Calculated properties

HISS predicts that A15 Mo3Sn (Pm-3n, cubic) (under biaxial strain of +0.8% in the (110) plane) has a calculated energy band gap of 0.00 eV.